## polar orthorhombic ZrO₂ (space group 29) with cation-site Ca at 6.25% and compensating O vacancies on 3.12% of the O sublattice, (001) epitaxial film, +2% biaxial strain, alloy modeled by one Zr₃₀Ca₂O₆₂ SQS
r2SCAN+rVV10 results
remark: the polar phase is strongly distorted
effective coordination number of calcium: 6.7
average bond length of Ca: 2.386 Å
effective coordination number of zirconium: 6.4
average bond length of Zr: 2.153 Å
effective coordination number of oxygen: 3.3
average bond length of O: 2.160 Å

## AlP:Be (F-43m, N_Be = 7.6×10²⁰ cm⁻³, 3.12% of Al sites), periodic dopants in the neutral charge state, lattice vectors of the r2SCAN-relaxed undoped host, spin-orbit effects omitted
TASK on r2SCAN geometries results
remark: the same calculation in HSE06 missed its lab check
calculated band gap change of the undoped host at the same hole concentration in a jellium background: 0.030 eV
optical effective mass of the undoped host with the same number of holes in a jellium background: 0.633 m₀
ħω_p (unscreened, undoped host with jellium background, equal hole density): 1.29 eV

## amorphous phase of In-Ga-Zn-O with 2:1:3 cation stoichiometry, Ga atom (bonded to 5 O; 3.86 Å from the defect) at an O vacancy holding one H (charge -1; as H on metal; the missing O was bonded to 1 In and 3 Zn; nearest metals Zn at 2.0 Å, Zn at 2.2 Å, In at 2.2 Å, Zn at 2.4 Å and Zn at 3.2 Å)
r²SCAN results
remark: such values missed their lab check; a learned potential made the glass; it may ionize in a larger cell; metals trap two of the electrons, and in HSE06 such forms are almost never as stable as charge +1
nuclear quadrupole coupling constant C_Q of ⁷¹Ga: -22.4 MHz
η_Q: 0.26

## Os2Al3 (space group I4/mmm), free-standing 0.66 nm thick (110) film, 3 atomic layers
r²SCAN results
DOS at E_F: 0.744 states/(eV atom)

## single-layer SnS-type Sn₂SSe with upper Sn/S and lower Sn/Se atoms, lowest form kept from a search in a 2×2 cell, on the polar form's lattice, space group P1
r2SCAN+rVV10 results
remark: not checked against measurements; only roughly relaxed, and may have returned to the polar or another known form
energy relative to the polar phase: 27.00 meV per 4-atom cell
absolute value of the vacuum-level step across it: 0.01 V
vertical distance between the topmost and bottommost atoms: 2.95 Å

## Si dangling bond backed by three Si atoms near the interface of SiO₂ on Si₀.₇₅Ge₀.₂₅(001) under strain to Si, 0.8 Å into the Si0.75Ge0.25 from interface 2, total charge 0, reaction: Si-H + NH3 → Si-NH2 + H2
r²SCAN results
remark: one path at one site in one model; only H's modes are counted; not checked against measurements
ΔZPE of the forward barrier for H: -0.171 eV
zero-point vibrational energy (ZPVE) correction to the forward barrier height, deuterium case: -0.121 eV
zero-point vibrational energy correction to the reverse activation barrier, ordinary hydrogen (¹H): -0.029 eV
zero-point correction to the reverse barrier with deuterium: -0.021 eV
zero-point energy correction to the reaction energy, with hydrogen: -0.142 eV
reaction-energy shift from zero-point motion for ²H: -0.100 eV

## amorphous Ga-Zn oxide (Ga:Zn = 1:5), H atom (of a hydroxyl; nearest O at 1.017 and 1.50 Å; its O has Zn at 2.02 Å (which has 4 O), Zn at 2.06 Å (4 O), Zn at 2.07 Å (2 O)) at interstitial H (charge -1; as a hydroxyl; nearest metals Zn at 2.5 Å, Zn at 2.5 Å, Zn at 2.6 Å, Zn at 2.6 Å and Zn at 2.9 Å)
LAK on r2SCAN geometries results
remark: such values missed their lab check, which had only other elements; a learned potential made the glass; it may ionize in a larger cell; metals trap two of the electrons, and in HSE06 such forms are almost never as stable as charge +1; includes a lasting rearrangement of the glass
quadrupolar coupling C_Q(²H): 0.152 MHz
η_Q: 0.05

## alpha-quartz SiO₂ (space group No. 154), sulfur-on-oxygen substitution next to a boron-on-silicon substitution, lowest-energy configuration for each charge state
HSE06 results
remark: not checked against measurements
formation energy relative to the unstrained crystal at -1.5% hydrostatic volume strain, charge -1, Fermi energy at the valence band edge: 17 meV
formation energy relative to the unstrained crystal at +1.5% hydrostatic volume strain, charge -1, Fermi energy at the valence band edge: -17 meV
formation energy at -2% (001) biaxial strain relative to the unstrained crystal, charge state -1, Fermi level at the valence band maximum: 67 meV
formation energy at +2% (001) biaxial strain relative to the unstrained crystal, charge state -1, Fermi level at the valence band maximum: -72 meV
change in defect formation energy at -1% strain under uniaxial stress along [100] for charge state -1, most favorable orientation, Fermi level at the VBM: -8 meV
change in defect formation energy at +1% strain under uniaxial stress along [100] for charge state -1, most favorable orientation, Fermi level at the VBM: -47 meV

## GaN (space group P63mc), cleavage through a sheet of P on N sites in the (10-10) plane, wurtzite structure, 1.51 P per nm² or 1 per 4 primitive cells of the plane, neutral cell, cut between atomic planes 1.84 Å apart, with Ga and N outermost on both sides
PBEsol on rescaled r2SCAN geometries results
remark: not checked against measurements
relaxed ΔW_sep per P atom (bulk-to-surface E_seg, negative if embrittling): -2.01 eV
relative change in relaxed W_sep vs. the pure crystal: -13.7 %
relaxed W_sep (total for the two surfaces): 3.06 J m⁻²

## amorphous phase of In-Ga-Zn-O with 3:1:1 cation stoichiometry, In atom (with a share of the trapped electrons; neighbours O at 2.14, 2.27, 2.28, 2.37 and 2.38 Å; nearest metal Zn at 2.76 Å; 1.83 Å from the defect) at an O vacancy (charge 0; the missing O was bonded to 2 In and 2 Zn; nearest metals Zn at 1.6 Å, Zn at 1.8 Å, In at 1.8 Å, In at 2.5 Å and Zn at 3.7 Å)
LAK ΔSCF on r2SCAN geometries results
remark: not checked against measurements; a learned potential made the glass
E_B(In 3d) − ⟨E_B(In 3d, defect-free film)⟩: -0.12 eV

## aqueous conversion of [Cd(H3SiO4)(OH)(H2O)4] (distorted octahedral, singlet, ligand bound by 1 O, protonated at O ×3) to [Cd(H3SiO4)(OH)(H2O)2] (tetrahedral, singlet, ligand bound by 1 O, protonated at O ×3), balanced by liquid water; ligand, in any protonation state: silicate
PBE0-D3(BJ)/SMD//B3LYP-D4 with no outer waters results
remark: not checked against measurements
standard free energy change ΔG° at 25 °C: -9.0 kJ mol⁻¹

## HfO2 (space group Pca21), F on O's site next to F on O's site, charge -1, spin 1/2, on the O site with 3 Hf at a mean 2.10 Å and the O site with 4 Hf at a mean 2.18 Å, about C1 symmetry, nucleus: Hf with 6 O at 2.09 to 2.26 Å, 3.19 Å from the atom with the most spin
PBEsol on HSE06 geometries results
remark: this charge is never the stable one; the electron may be partly the host's own
∫(ρ↑ − ρ↓) dV over the atom's Voronoi cell: 0.184 electrons

## argutite (GeO₂), platinum-on-germanium substitution
HSE06 results
remark: spin-orbit coupling matters here, and is left out; less sure for a partly filled d or f shell; the host's gap may be too narrow
(+1/0) level relative to the valence band maximum: 0.50 eV
donor ionization energy (+1/0): 3.28 eV

## single interstitial Zr atom in a-InGaZnO₄, Fermi energy at midgap
PBEsol on r2SCAN geometries results
remark: not checked against measurements; a learned potential made the glass; the cell was lower at charge +3, which isn't counted
charge state with the lowest formation energy: 4 e

## isolated Ti adatom at the A step of stepped Al(111) (square microfacet)
transition-state theory on PBEsol with r2SCAN+rVV10's prefactor results
remark: the same calculation in r2SCAN+rVV10 missed its lab check on barriers; the adatom is metastable, as it's lower once it enters or rearranges the surface
terrace diffusion hop rate per path at 25 °C: 4.5e+10 s⁻¹
terrace diffusion hop rate per path at 100 °C: 1.1e+11 s⁻¹

## zircon-type HfSiO₄, antimony-on-hafnium substitution, charge 0, spin 1/2, about D2d symmetry, nucleus: Hf with 8 O at 2.11 to 2.27 Å, 3.63 Å from the atom with the most spin, mean of 4 alike
PBEsol on HSE06 geometries results
remark: this charge is never the stable one; the isotropic part lacks core polarization
A_iso(¹⁷⁷Hf): -2.28 MHz
axial part (A∥ − A_iso)/2 of the ¹⁷⁷Hf hyperfine tensor: -0.08 MHz

## Al/W-codoped ZrO₂ in the antipolar Pbca phase, 6.25 cation% Al and 3.12 cation% W, zero pressure, one Zr₂₉Al₂WO₆₄ SQS
HSE06 on r2SCAN+rVV10 geometries results
remark: not checked against measurements
calculated energy gap (counting any defect levels): 4.1 eV

## O vacancy with added NH near the HfO₂/Si(001) interface, 0.3 Å into amorphous HfO₂ from interface 1, the upper Si(001) face against HfO₂
HSE06 results
remark: one site in one model; the defect moves or rebonds away from this site; a nearby site is lower; not checked against measurements
dissociation energy into the defect plus a free NH radical (positive if bound), charge 0 conserved: 5.75 eV
E_bind (gas-phase NH radical reference, >0 = bound), E_F = E_CBM of Si: 5.75 eV

## ZrN (space group Fm-3m), Fe migration by the vacancy mechanism, on N's site, paired with a vacancy of N
optB86b-vdW on r2SCAN geometries results
remark: not checked against measurements; activation energies built on it missed their lab check
migration energy for three-dimensional diffusion: 2.76 eV
highest transition-state energy among the impurity hops, referenced to the ground-state impurity–vacancy complex: 2.03 eV

## C on Si's site near the interface of nitrided SiO2 on the polar faces of 4H-SiC, 0.7 Å into the 4H-SiC from interface 1, the Si face, (0001), of 4H-SiC against nitrided SiO2, at a site bonded to 3 C + 1 N
TASK results
remark: one site in one model; the same calculation in HSE06 missed its lab check
thermodynamic transition level ε(+1/0) relative to the 4H-SiC valence band maximum: 0.04 eV
thermodynamic transition level ε(0/-2) relative to the 4H-SiC valence band maximum: 2.54 eV

## 2H-AlN, hafnium-on-aluminum substitution next to a boron-on-aluminum substitution, defect charge of +1
r²SCAN results
remark: such values missed their lab check
initial-state shift in N 1s core-electron binding energy (ΔCEBE) from its perfect-crystal value, for a single atom 1.0 Å from the defect center: 0.99 eV
initial-state shift in N 1s core-electron binding energy (ΔCEBE) from its perfect-crystal value, for a single atom 2.2 Å from the defect center: 0.90 eV
initial-state shift in N 1s core-electron binding energy (ΔCEBE) from its perfect-crystal value, for a single atom 2.3 Å from the defect center: 0.78 eV
nitrogen 1s initial-state core-level shift (CLS) in binding energy with respect to the pristine crystal, for the one atom with the lower value among 2 inequivalent types 2.6 Å from the center of the defect: 0.76 eV
N 1s BE(defective) − BE(pristine), initial state only, single atom, higher-valued of 2 kinds of site at 2.6 Å from the defect centre: 0.90 eV
initial-state shift in N 1s core-electron binding energy (ΔCEBE) from its perfect-crystal value, for a single atom 3.0 Å from the defect center: 0.76 eV

## gaseous Hf(NEt2)2, name: bis(diethylamido)hafnium
binary-encounter-Bethe (BEB) theory on G0W0 levels//ωB97X-D3(BJ) results
remark: not checked against measurements
8 eV total electron ionisation (EI) cross-section: 1.39 Å²
10 eV total electron ionisation (EI) cross-section: 3.09 Å²
12 eV total electron ionisation (EI) cross-section: 4.82 Å²
15 eV total electron ionisation (EI) cross-section: 8.63 Å²
20 eV total electron ionisation (EI) cross-section: 16.3 Å²
30 eV total electron ionisation (EI) cross-section: 26.7 Å²

## amorphous In-Ga-Zn oxide (In:Ga:Zn = 4:1:1), In atom (bonded to 5 O; 3.63 Å from the defect) at an O vacancy with one H 4.1 Å away (charge -1; as H on metal; the missing O was bonded to 3 In and 1 Ga; the metals nearest to the vacant site are In at 1.6 Å, In at 1.7 Å, In at 2.5 Å, In at 3.3 Å and In at 3.4 Å)
r²SCAN results
remark: such values missed their lab check, which had only other elements; a learned potential made the glass; it may ionize in a larger cell; metals trap two of the electrons, and in HSE06 such forms are almost never as stable as charge +1
¹¹⁵In NMR quadrupolar coupling parameter C_Q: -178 MHz
η_Q: 0.51

## a bilayer of PtSSe (Se-Pt-S from the bottom) on H-MoTe2 in AbA CaB stacking, sites lettered from the bottom, anions in capitals, strained to a common lattice
r2SCAN+rVV10 results
remark: not checked against measurements
VBM at K relative to the vacuum level above: -5.914 eV
wavefunction weight on layer 1 from the bottom at the valence band edge E_v: 99 %
wavefunction weight on layer 2 from the bottom at the valence band edge E_v: 1 %
CBM energy at 0.73 of the distance from Γ to K, referenced to the top-surface vacuum level: -4.953 eV
layer-projected weight of the conduction band minimum (CBM) on layer 1 from the bottom: 8 %
layer-projected weight of the conduction band minimum (CBM) on layer 2 from the bottom: 92 %

## gas-phase reaction Mo(OH)₃Cl + H₂O → Mo(OH)₄ + HCl
ωB97X-D3(BJ) results
R_Mo–Cl (reacting bond in reactant 1): 2.29 Å
first-reactant Mayer bond order for the Mo–Cl bond that undergoes reaction: 1.02
q(Mo) (Hirshfeld, reactant 1): 0.83 e
length of the reacting H–O bond in the second reactant: 0.96 Å
MBO of the reacting H–O bond in reactant 2: 1.00

## CH3CHOH adsorbed on Ir(111) precovered with 2.9 CH2CHCH2 per nm², 1.03 nm² cell
rev-vdW-DF2 results
adsorbate net charge from Bader charge analysis: -0.12 e
work function change upon adsorption, ΔΦ: 0.03 eV
maximum harmonic vibrational wavenumber of the adsorbate: 3441 cm⁻¹

## polar orthorhombic Hf₀.₅Zr₀.₅O₂ (space group 29) with cation-site Sc at 12.5% and compensating O vacancies on 3.12% of the O sublattice, in-plane lattice fixed to the polar phase's (111) plane at 0% biaxial strain, most stable orientation of this phase, one Hf₁₄Zr₁₄Sc₄O₆₂ special quasirandom structure
HSE06 on r2SCAN+rVV10 geometries results
remark: not checked against measurements
energy above the polar Pca2_1 film: 0.0 meV per formula unit

## ZnSe (space group No. 216), Zn-site In at the 30° Se-core Shockley partial, Burgers vector 1/6⟨112⟩, line direction ⟨110⟩, glide plane (111), lowest-energy core found, one defect per 16.0 Å of line
HSE06 on r2SCAN geometries results
remark: the same calculation in r2SCAN missed its lab check in Si; includes the potential of a charged line, which depends on the cell
defect–dislocation binding energy at E_F = E_V + 1.03 eV, positive for attraction: 0.89 eV
defect–dislocation binding energy at E_F = E_V + 2.31 eV, positive for attraction: 0.89 eV

## galena (PbS) (space group No. 225), potassium in an interstitial position
DD-RSH-CAM results
remark: a lower state may be missing; this method missed its lab check
maximum stable charge state: 1 e
lowest value of q among the stable charge states: 0.00 e

## vapor-phase conversion of Ti(CH₃)Cl₃ and SiCl₃ into Ti(CH₃)Cl₂ and SiCl₄ by an abstraction mechanism
PBE0-D3(BJ)//ωB97X-D3(BJ) results
remark: the same calculation in ωB97M-V missed its lab check on transition metals' reaction enthalpies
enthalpy of reaction at 298 K: -44.1 kJ mol⁻¹

## Br-terminated Si(100)-(2×1), one Br per dimer atom, after substituting F for 1.7 Br per nm², removal of one surface atom as SiF2(g), lateral cell area of 1.18 nm²
r2SCAN+rVV10 results
remark: not checked against measurements; an upper bound
ΔE_removal at the most favorable site found, with any ligands drawn from the surface: 4.92 eV

## gas-phase protolysis SiCl(CH3)3 + CH3C(O)OH → SiCl(CH3)2(OC(CH3)(O)) + CH4
ωB97M-V//ωB97X-D3(BJ) results
enthalpy of reaction at 298 K: -100.1 kJ mol⁻¹
reaction Gibbs free energy (T = 100 °C, p = 1 bar): -89.7 kJ mol⁻¹
reaction Gibbs free energy (T = 200 °C, p = 1 bar): -86.3 kJ mol⁻¹
reaction Gibbs free energy (T = 300 °C, p = 1 bar): -82.7 kJ mol⁻¹
reaction Gibbs free energy (T = 400 °C, p = 1 bar): -79.0 kJ mol⁻¹